Calculations on Mg3MoO6 (R3) with HSE12 yield a calculated largest spacing between adjacent energy levels near the Fermi level of 4.283 eV and a calculated energy of the lowest unoccupied state relative to the highest occupied state of 4.283 eV.